Formula & Space group & Functional & Result \\
\hline
CuPdRhSe4 & Imma & r2SCAN & orbital-resolved DOS at EF for Cu 3d (eV⁻¹ per Cu atom) 0.29; orbital-resolved DOS at EF for Pd 4d (eV⁻¹ per Pd atom) 0.16; orbital-resolved DOS at EF for Rh 4d (eV⁻¹ per Rh atom) 0.17; orbital-resolved DOS at EF for Se 4p (eV⁻¹ per Se atom) 0.37 \\
Zr3Te4 & P63/m & r2SCAN+rVV10 & orbital-resolved DOS at EF for Zr 4d (eV⁻¹ per Zr atom) 0.56; orbital-resolved DOS at EF for Te 5s (eV⁻¹ per Te atom) 0.004; orbital-resolved DOS at EF for Te 5p (eV⁻¹ per Te atom) 0.062 \\
Ni12AlGe3 & P4/mmm & r2SCAN & orbital-resolved DOS at EF for Ni 3d (eV⁻¹ per Ni atom) 0.70; orbital-resolved DOS at EF for Al 3p (eV⁻¹ per Al atom) 0.049; orbital-resolved DOS at EF for Ge 4s (eV⁻¹ per Ge atom) 0.009; orbital-resolved DOS at EF for Ge 4p (eV⁻¹ per Ge atom) 0.068 \\
Pd2Au3Al2 & C2/m & r2SCAN & orbital-resolved DOS at EF for Pd 4d (eV⁻¹ per Pd atom) 0.17; orbital-resolved DOS at EF for Au 5d (eV⁻¹ per Au atom) 0.076; orbital-resolved DOS at EF for Al 3p (eV⁻¹ per Al atom) 0.31 \\
Hf2MnRu & P4/mmm & r2SCAN & orbital-resolved DOS at EF for Hf 5d (eV⁻¹ per Hf atom) 0.50; orbital-resolved DOS at EF for Mn 3d (eV⁻¹ per Mn atom) 0.94; orbital-resolved DOS at EF for Ru 4d (eV⁻¹ per Ru atom) 0.34 \\
Pd5S2 & C2/c & r2SCAN & orbital-resolved DOS at EF for Pd 4d (eV⁻¹ per Pd atom) 0.46; orbital-resolved DOS at EF for S 3p (eV⁻¹ per S atom) 0.52 \\
Ti3Pd4Zn4 & Immm & r2SCAN & orbital-resolved DOS at EF for Ti 3d (eV⁻¹ per Ti atom) 0.50; orbital-resolved DOS at EF for Pd 4d (eV⁻¹ per Pd atom) 0.072; orbital-resolved DOS at EF for Zn 3d (eV⁻¹ per Zn atom) 0.005 \\
Yb3TlN & Pm-3m & r2SCAN & orbital-resolved DOS at EF for Yb 5d (eV⁻¹ per Yb atom) 0.39; orbital-resolved DOS at EF for Yb 4f (eV⁻¹ per Yb atom) 3.32; orbital-resolved DOS at EF for Tl 6s (eV⁻¹ per Tl atom) 0.010; orbital-resolved DOS at EF for Tl 6p (eV⁻¹ per Tl atom) 0.54; orbital-resolved DOS at EF for N 2p (eV⁻¹ per N atom) 0.16 \\
Ba6Pt3Ag & P21/m & r2SCAN & orbital-resolved DOS at EF for Ba 5d (eV⁻¹ per Ba atom) 0.67; orbital-resolved DOS at EF for Pt 5d (eV⁻¹ per Pt atom) 0.055; orbital-resolved DOS at EF for Ag 4d (eV⁻¹ per Ag atom) 0.019 \\
Ti4NiGa3 & Pmm2 & r2SCAN & orbital-resolved DOS at EF for Ti 3d (eV⁻¹ per Ti atom) 1.11; orbital-resolved DOS at EF for Ni 3d (eV⁻¹ per Ni atom) 0.52; orbital-resolved DOS at EF for Ga 4s (eV⁻¹ per Ga atom) 0.014; orbital-resolved DOS at EF for Ga 4p (eV⁻¹ per Ga atom) 0.17 \\
Mg3Rh5Si6 & Pmmn & r2SCAN & orbital-resolved DOS at EF for Rh 4d (eV⁻¹ per Rh atom) 0.27; orbital-resolved DOS at EF for Si 3p (eV⁻¹ per Si atom) 0.20 \\
Ra2YCo3O7 & P2/m & r2SCAN+U & orbital-resolved DOS at EF for Ra 6d (eV⁻¹ per Ra atom) 0.003; orbital-resolved DOS at EF for Y 4d (eV⁻¹ per Y atom) 0.006; orbital-resolved DOS at EF for Co 3d (eV⁻¹ per Co atom) 0.094; orbital-resolved DOS at EF for O 2p (eV⁻¹ per O atom) 0.077 \\
ZnAl5 & Amm2 & r2SCAN & orbital-resolved DOS at EF for Zn 3d (eV⁻¹ per Zn atom) 0.015; orbital-resolved DOS at EF for Al 3p (eV⁻¹ per Al atom) 0.26 \\
InTiTe2 & P-3m1 & r2SCAN+rVV10 & orbital-resolved DOS at EF for In 5s (eV⁻¹ per In atom) 0.039; orbital-resolved DOS at EF for In 5p (eV⁻¹ per In atom) 0.19; orbital-resolved DOS at EF for Ti 3d (eV⁻¹ per Ti atom) 1.03; orbital-resolved DOS at EF for Te 5s (eV⁻¹ per Te atom) 0.009; orbital-resolved DOS at EF for Te 5p (eV⁻¹ per Te atom) 0.10 \\
Mn2NiN & P63/mmc & r2SCAN & orbital-resolved DOS at EF for Mn 3d (eV⁻¹ per Mn atom) 0.40; orbital-resolved DOS at EF for Ni 3d (eV⁻¹ per Ni atom) 0.67; orbital-resolved DOS at EF for N 2p (eV⁻¹ per N atom) 0.20 \\
Y6Sb3AsSe2 & C2/m & r2SCAN+rVV10 & orbital-resolved DOS at EF for Y 4d (eV⁻¹ per Y atom) 0.45; orbital-resolved DOS at EF for Sb 5s (eV⁻¹ per Sb atom) 0.003; orbital-resolved DOS at EF for Sb 5p (eV⁻¹ per Sb atom) 0.091; orbital-resolved DOS at EF for As 4s (eV⁻¹ per As atom) 0.004; orbital-resolved DOS at EF for As 4p (eV⁻¹ per As atom) 0.066; orbital-resolved DOS at EF for Se 4p (eV⁻¹ per Se atom) 0.054 \\